DFT results

Crystal	Symmetry	Case	Theory	Remark	Result
Si	Fd-3m	interstitial Ca at the Frank partial of interstitial type, Burgers vector 1/3⟨111⟩, line along ⟨110⟩, fault plane (111), core structure: 5/7 ring, with every atom fourfold, one defect per 15.4 Å of line	HSE06 on r2SCAN geometries	the same calculation in r2SCAN missed its lab check	defect–dislocation interaction energy, attraction counted as positive, Fermi energy 0.19 eV above the valence band edge 1.89 eV; defect–dislocation interaction energy, attraction counted as positive, Fermi energy 0.8 eV above the valence band edge 2.11 eV
Ge	Fd-3m	interstitial Co at the perfect screw dislocation, Burgers vector 1/2⟨110⟩, line along ⟨110⟩, core structure: glide set, reconstructed with a double period, one defect per 16.1 Å of line	HSE06 on r2SCAN geometries	the same calculation in r2SCAN missed its lab check in Si; an electronic state is unsure	binding energy to the dislocation, positive if they attract, Fermi level 48% of the way up the gap, charge 0 at the core and +1 in the bulk 0.21 eV; defect–dislocation interaction energy at defect charge q = 0, with attraction counted as positive 0.76 eV
zinc monosulfide	#216	substitutional Cu on the Zn site at the Zn-core 30° Shockley partial, Burgers vector 1/6⟨112⟩, line along ⟨110⟩, glide plane (111), core structure: glide set, unreconstructed, one defect per 15.2 Å of line	r2SCAN meta-GGA	this method missed its lab check in Si; includes the potential of a charged line, which depends on the cell	defect–dislocation interaction energy, attraction counted as positive, Fermi energy 0.99 eV above the valence band edge 1.07 eV; defect–dislocation interaction energy, attraction counted as positive, Fermi energy 1.88 eV above the valence band edge 1.07 eV
indium monophosphide	#216	P-site Si at the 90° In-core Shockley partial, Burgers vector 1/6⟨112⟩, line along ⟨110⟩, glide plane (111), core structure: glide set, with the double-period reconstruction, one defect per 16.7 Å of line	HSE06 on r2SCAN geometries	the same calculation in r2SCAN missed its lab check in Si; includes the potential of a charged line, which depends on the cell	binding energy to the dislocation, positive if they attract, Fermi level 64% of the way up the gap, charge +1 at the core and -1 in the bulk 0.70 eV; defect–dislocation interaction energy at defect charge q = -1, with attraction counted as positive 0.26 eV
Ta	Im-3m	Mn on Ta's site at the ⟨100⟩ edge dislocation, Burgers vector ⟨100⟩, line along ⟨011⟩, glide plane (011), one defect per 9.3 Å of line	RPBE on PBEsol geometries	the same calculation in r2SCAN missed its lab check	segregation energy to the dislocation, sign chosen so that positive means attraction 1.39 eV
GaP	F-43m	interstitial Li at the P core of the 30° Shockley partial, Burgers vector 1/6⟨112⟩, line along ⟨110⟩, glide plane (111), core structure: glide set, with its core atoms paired along the line, one defect per 15.4 Å of line	r2SCAN meta-GGA	this method missed its lab check in Si; includes the potential of a charged line, which depends on the cell	binding energy to the dislocation (positive = attractive) for a mid-gap Fermi level, charge state -1 at the core and +1 in the bulk 0.98 eV; defect–dislocation interaction energy at defect charge q = +1, with attraction counted as positive -0.04 eV
GaAs	F-43m	N on As's site at the As core of the 90° Shockley partial, Burgers vector 1/6⟨112⟩, line along ⟨110⟩, glide plane (111), core structure: glide set, with the double-period reconstruction, one defect per 16.0 Å of line	r2SCAN meta-GGA	this method missed its lab check in Si	defect–dislocation interaction energy, attraction counted as positive, Fermi energy 0.2 eV above the valence band edge 0.89 eV; defect–dislocation interaction energy, attraction counted as positive, Fermi energy 0.82 eV above the valence band edge 1.56 eV
SiC	F-43m	Sc on Si's site at the C core of the Lomer edge dislocation, Burgers vector 1/2⟨110⟩, line along ⟨110⟩, glide plane (001), core structure: 5/7 ring, one defect per 12.3 Å of line	r2SCAN meta-GGA	this method missed its lab check in Si; the crystal between the cell's cores is strongly sheared	defect–dislocation interaction energy, attraction counted as positive, Fermi energy 0.34 eV above the valence band edge 2.72 eV; defect–dislocation interaction energy, attraction counted as positive, Fermi energy 1.66 eV above the valence band edge 2.72 eV
aluminium antimonide	#216	Sb substituting for Al at the core of the Sb-core 30° Shockley partial, Burgers vector 1/6⟨112⟩, line along ⟨110⟩, glide plane (111), core structure: glide set, with its core atoms paired along the line, one defect per 17.5 Å of line	r2SCAN meta-GGA	this method missed its lab check in Si; includes the potential of a charged line, which depends on the cell	defect–dislocation interaction energy, attraction counted as positive, Fermi energy 0.14 eV above the valence band edge 0.10 eV; defect–dislocation interaction energy, attraction counted as positive, Fermi energy 0.78 eV above the valence band edge 1.03 eV
gallium mononitride	#186	V_N at the perfect basal screw dislocation, Burgers vector 1/3⟨11-20⟩, line along ⟨11-20⟩, core structure: shuffle set, in the middle of a six-membered ring, one defect per 12.7 Å of line	r2SCAN meta-GGA	this method missed its lab check in Si; the core shifts or is rebuilt, so it depends on the defects' spacing	defect–dislocation interaction energy at defect charge q = +1, with attraction counted as positive 1.81 eV
boron monoarsenide	#216	substitutional O on the As site at the As-core 90° Shockley partial, Burgers vector 1/6⟨112⟩, line along ⟨110⟩, glide plane (111), core structure: glide set, with the double-period reconstruction, one defect per 13.5 Å of line	HSE06 on r2SCAN geometries	the same calculation in r2SCAN missed its lab check in Si; includes the potential of a charged line, which depends on the cell; an electronic state is unsure	binding energy to the dislocation, positive if they attract, Fermi level 46% of the way up the gap, charge -1 at the core and 0 in the bulk 3.62 eV; defect–dislocation interaction energy at defect charge q = -1, with attraction counted as positive 3.76 eV
AlN	P63mc	Ni on Al's site at the threading edge (a-type) dislocation, Burgers vector 1/3⟨11-20⟩, line along [0001], glide plane (1-100), core structure: 4 ring, one defect per 10.0 Å of line	HSE06 on r2SCAN geometries	the same calculation in r2SCAN missed its lab check in Si; the clean core has a lower form, which was corrected for; the core shifts or is rebuilt, so it depends on the defects' spacing	defect–dislocation interaction energy, attraction counted as positive, Fermi energy 0.5 eV above the valence band edge 1.66 eV; defect–dislocation interaction energy, attraction counted as positive, Fermi energy 3.72 eV above the valence band edge 1.51 eV
copper	#225	helium interstitial at the 60-degree dislocation with a 1/2⟨110⟩ Burgers vector, b = 1/2⟨110⟩, ξ ∥ ⟨110⟩, (111) glide plane, defect repeated periodically every 7.6 Å along the line	r2SCAN on PBEsol geometries	this method missed its lab check	segregation energy to the dislocation, sign chosen so that positive means attraction 0.91 eV
zirconium	#194	Mo_Zr at an edge ⟨a⟩ dislocation with a prismatic glide plane, b = 1/3⟨11-20⟩, line direction [0001], slip plane (1-100), one defect per 10.2 Å of dislocation line	DFT (PBEsol)	the same calculation in r2SCAN missed its lab check in other metals	segregation energy to the dislocation, sign chosen so that positive means attraction 1.01 eV
wolfram	#229	Sn substituting for W at a ⟨100⟩ edge dislocation, b = ⟨100⟩, line direction ⟨011⟩, slip plane (011), defect spacing of 8.9 Å along the line	r2SCAN on PBEsol geometries	this method missed its lab check	segregation energy to the dislocation, sign chosen so that positive means attraction 1.76 eV
Au	Fm-3m	Cr on Au's site at the 1/2⟨110⟩ 60° dislocation, Burgers vector 1/2⟨110⟩, line along ⟨110⟩, glide plane (111), one defect per 8.7 Å of line	DFT (PBEsol)	the same calculation in r2SCAN missed its lab check in other metals; only the best place tried, as it's hardly bound or is repelled	segregation energy to the dislocation, sign chosen so that positive means attraction 0.01 eV